First-principles data

- AlVSeS3 [C2/m]: r2SCAN+rVV10 enthalpy of formation -0.9 eV atom⁻¹
- Mo₈Ni₃N₁₂ [C2/m]: r²SCAN modulus of rigidity (G) 121 GPa, elastic modulus 316 GPa
- InFe₂Th₂ [Cmmm], (010) surface plane: r²SCAN specific surface energy 1.1 J m-2
- IrFe [P4/nmm]: r2SCAN with spin-orbit coupling in second variation r2SCAN m_orb at the site with the largest local moment 0.057 μ_B